First-principles data

r²SCAN+D4 run on PH₂Cl (No. 62) finished: formation energy per atom = -0.28 eV per atom
DFT-r2SCAN run on Ta₂NiH (No. 140) finished: elastic shear modulus = 111 GPa, Young's modulus (Y) = 288 GPa